Simulation summary

Calculations on NiMnFeCa4C5 in Cm, No. 8 with PET-OMat-S (machine-learned potential) (remark: doubtful: the cell and its end members may not have kept one structure) yield an energy of mixing from Ca4FeNi2C5 and Ca4FeMn2C5 in the C2/m structure of -6.125 meV/atom. With PBEsol, we obtain for ordered Ba0.5Sr0.5Au2 in Immm, No. 71 a bulk modulus of 56 GPa. Calculations on CuSc2Ge2 in C2/m, No. 12 with MACE-MPA-0 (machine-learned potential) yield a volume of 18 Å³ per atom. With r²SCAN, we obtain for MoNb3Ta2 in Amm2, No. 38 a volume of 18 Å³ per atom. With LDA, we obtain for PdNiAuIn2 in P3m1 a density of states within about 0.4 eV of the Fermi level of 0.473 states/eV per atom. With LDA, we obtain for AlSiSe in C2/m, No. 12 a volume of 23 Å³ per atom. With r2SCAN-L, we obtain for NiRh2YSi2 in Imma, No. 74 a density of states within about 0.4 eV of the Fermi level of 0.404 states/eV per atom. With HLE17, we obtain for a (101) film of MoCr8 (about 8 Å thick ({310} on the underlying cubic axes)) a work function of 4.3 eV. With PBEsol, we obtain for ordered Sn0.5Si0.25Ge0.25O2 in C2, No. 5 (remark: doubtful) a hole mass (harmonic mean over directions) of 4.355 m_e. With optPBE-vdW, we obtain for the point defect W_{Co} in B2 FeCo in Pm-3m, No. 221 (on 1 of 16 sublattice sites) a density of states within about 0.4 eV of the Fermi level of 1.016 states/eV per atom, a spin polarisation near the Fermi level of -57.73 %, a net spin moment of the cell of 65.62 μB and a largest spin moment on one atom of 2.634 μB. Calculations on Sb substituting for As (next to 6 Ti) in TiNbCAs in P-6m2 (1 in 8) with r²SCAN yield a lattice constant a of 3.280 Å, a lattice constant c of 12.02 Å, a mean distance from the doped site to its 6 nearest neighbours of 2.717 Å and a change in volume per atom of 1.598 %. Calculations on the (010) surface of Ga2AlB2P5 in Cm (7.1 Å film) with LDA (remark: doubtful: it includes the strain energy of another functional's geometry) yield a surface energy of 1.1 J/m². Calculations on Pd in Fm-3m with PBEsol yield a density of states within about 0.4 eV of the Fermi level of 1.783 states/eV per atom. Calculations on the (10-10) surface of BaPdIn in P-62m (20.1 Å film) with PBEsol yield a work function of 2.3 eV. Calculations on a (10-10)-oriented surface of Zn3Ir2Ti3 in P-62m, No. 189 (12.0 Å thick film) with HSE06 yield a work function of 4.0 eV. With HSE06, we obtain for a (110)-oriented surface of Zn3WZr4 in P4/mmm, No. 123 (9.5 Å thick film) a work function of 4.2 eV. With SevenNet-0+D3(BJ) (machine-learned potential), we obtain for the point defect Sb_{Se} (site 4 of 5) in ordered HfS0.5Se1.25Te0.25 in Pm, No. 6 (on 1 of 20 sublattice sites) a substitution energy of 2.0 eV. Calculations on Ni2TaTiSi4 in Pmm2, No. 25 with r²SCAN yield a density of 7.165 g/cm³, a mean distance to the nearest neighbour of 2.423 Å, a lattice constant a of 3.475 Å, a lattice constant b of 3.585 Å, a lattice constant c of 8.531 Å and a mean distance from Si to its 12 nearest neighbours of 2.735 Å. With r2SCAN+rVV10, we obtain for nickel disilicide (NiSi2) in Fm-3m, No. 225 a theoretical band gap of 0.0 eV. With r²SCAN, we obtain for the point defect Ti_{Ga} in Ga2Se2Te in I4_1md, No. 109 (on 1 of 16 sublattice sites) a net spin moment of the cell of 1 μB and a largest spin moment on one atom of 0.864 μB. With HSE06, we obtain for ordered Hf0.75Ti0.25O2 in Immm, No. 71 a mean distance from Hf to its 6 nearest neighbours of 2.082 Å. With r2SCAN+SOC, we obtain for a (100)-oriented surface of ScSrP in P4/nmm, No. 129 (22.9 Å thick film) a work function of 3.2 eV. Calculations on Pt2BaAs in I-42d, No. 122 with HSE06 yield a theoretical band gap of 0.0 eV. Calculations on the (110) surface of MnAl in Pm-3m (10.3 Å film) with r2SCAN+rVV10 yield a net magnetic moment of 1.7 μB per atom.